First-principles data

Formula; Space group; System; Functional; Surface energy σ [J/m²]
Mg4CuZn(1 0 0) slab; I422, tetragonal; 13.1 Å film; r2SCAN; 1.04